Simulation summary

Calculations on the etch step (*O)SiF3 + COF2(g) → *OCOF + SiF4(g) (COF2 breaking the last Si-O back bond; once the site has reacted with 2 HF) on α-cristobalite SiO2(101) with 4.9 single silanols per nm² (1.63 nm² cell) with HSE06-D3(BJ)//r2SCAN+rVV10 with a ωB97M-V cluster correction (remark: not checked against measurements) yield an adsorption energy E_ads before reaction (negative = exothermic) of -0.31 eV, a reaction energy from separated reactants to separated products of -0.22 eV, a reaction energy before product desorption (relative to isolated reactants) of -0.47 eV and a desorption energy of the gas-phase product of 0.25 eV.

Calculations on the reaction Si-H* + MgCp2 → Si-Mg(C5H5)* + CpH (ligand exchange on a hydrogen-ended surface) on H-terminated Si(100)-(2×1) with one H per dimer atom (1.18 nm² simulation cell) with RPBE//r2SCAN+rVV10 (remark: not checked against measurements) yield an E_ads before reaction (negative = bound) of 0.35 eV, a reaction energy from separated reactants to separated products of 0.56 eV, an energy of the adsorbed products relative to the separated reactants, before desorption of 1.11 eV and a desorption energy of the gaseous product of -0.54 eV.